{"formula": "intermetallic V₃In", "sg": "Cmcm", "xc": "GGA-PBEsol", "Debye temperature ΘD from the average sound velocity [K]": 389.0}
{"formula": "Co₂PdGeSi₂", "sg": "P4/mmm", "xc": "GGA-PBEsol", "V/N [Å³ per atom]": 12.2}
{"formula": "MnFe₃C₄ (manganese iron carbide)", "sg": "Pmm2", "xc": "DFT-LDA", "lowest zone-center optical phonon frequency (negative if imaginary) [1/cm]": -347.3}
{"formula": "Ba₂AuCuP₂ (barium gold copper phosphide)", "sg": "P-6m2", "case": "6 GPa", "xc": "PBEsol+D3", "calculated energy gap [eV]": 0.00}